First-principles data

Compound; Theory; Remark; Dissociation energy at 0 K [eV]
the gas-phase dissociation WOCl4(OH2)⁺ → WOCl4 + H2O⁺; ωB97M-V//ωB97X-D3(BJ); not checked against measurements; 3.16
gas-phase dissociation Hf(NMe2)2⁻ → Hf(NMe2) + NMe2⁻; ωB97M-V//ωB97X-D3(BJ); "not checked against measurements; more diffuse functions might bind the anion more; the ion is at best metastable"; 3.33
gas-phase dissociation TiCpMe3⁺ (rearranged) → TiCpMe2 + CH3⁺; ωB97M-V//ωB97X-D3(BJ); not checked against measurements; 5.74
the gas-phase dissociation GaMe(NH2)2⁺ → Ga(NH2)2⁺ + CH3; ωB97M-V//ωB97X-D3(BJ); not checked against measurements; 1.30